DFT results

magnesium cadmium oxide (MgCd4O5) [No. 87] by r2SCAN → rigidity modulus 60 GPa, Young's modulus E 159 GPa
magnesium titanium nitride (MgTi2N3) [No. 164] by PBEsol → rigidity modulus 180 GPa, Young's modulus E 432 GPa
zinc beryllium telluride (ZnBe3Te4) [No. 156] by r2SCAN+rVV10 → rigidity modulus 36 GPa, Young's modulus E 89 GPa
AcP (actinium phosphide) [No. 225] by r2SCAN → rigidity modulus 44 GPa, Young's modulus E 110 GPa
tetragonal dimanganese boride [No. 140] by r2SCAN → rigidity modulus 175 GPa, Young's modulus E 414 GPa
Al7Li2O2N6F [No. 119] by r2SCAN → rigidity modulus 90 GPa, Young's modulus E 224 GPa
nickel rhodium arsenide (NiRhAs) [No. 129] by r2SCAN → rigidity modulus 71 GPa, Young's modulus E 192 GPa
Pt-Cu-Zn compound Pt6Cu2Zn [No. 162] by r2SCAN → rigidity modulus 76 GPa, Young's modulus E 205 GPa
La-Ni-Ir compound LaNi2Ir3 [No. 38] by r2SCAN → rigidity modulus 79 GPa, Young's modulus E 210 GPa
lithium aluminum telluride (Li3Al5Te8) [No. 1] by r2SCAN+rVV10 → rigidity modulus 14 GPa, Young's modulus E 37 GPa
BiSn2Pt3Hf2Lu [No. 115] by r2SCAN → rigidity modulus 63 GPa, Young's modulus E 164 GPa
Pd12Cu4Se3S4 [No. 217] by r2SCAN → rigidity modulus 39 GPa, Young's modulus E 107 GPa
Bi3GeVMoO12 [No. 1] by r2SCAN → rigidity modulus 36 GPa, Young's modulus E 93 GPa
AgFeCO6Se [No. 146] by r2SCAN+U+rVV10 → rigidity modulus 35 GPa, Young's modulus E 94 GPa
La2NiO4 [P42/ncm] by r2SCAN+U → rigidity modulus 55 GPa, Young's modulus E 145 GPa
Ni6AcLa2B6C3 [No. 71] by r2SCAN → rigidity modulus 70 GPa, Young's modulus E 184 GPa